WC gives 1T-WTe₂ (remark: doubtful: it includes the strain energy of another functional's geometry) an energy relative to the 2H phase of 196.9 meV atom⁻¹.
r²SCAN+rVV10 gives 6R-TaSe2 (space group R3m) (started as R3m (form 2)) (remark: doubtful: it includes the strain energy of another functional's geometry) an energy relative to the 2H phase of 3.96 meV atom⁻¹.
PBE+D3(BJ) predicts that rhombohedral WS₂ has an energy relative to the 2H phase of 0.37 meV atom⁻¹.
optB88-vdW gives 1T-TaS₂ (remark: doubtful: it includes the strain energy of another functional's geometry) an energy relative to the 2H phase of 15.06 meV atom⁻¹.
DFT (LDA) gives trigonal ReTe₂ (space group P3̄m1, no. 164) (remark: doubtful: it includes the strain energy of another functional's geometry) an energy relative to the 2H phase of 124.4 meV atom⁻¹.